Within PBEsol, the Σ11 (332)[1-10] symmetric tilt grain boundary in CsCl-type RhAl (remark: not checked against measurements) is found to have a work of separation of 3.45 J/m².